compound	space group	theory	E_form [eV atom⁻¹]
TiZrSe4	P2/m	r2SCAN+rVV10	-1.42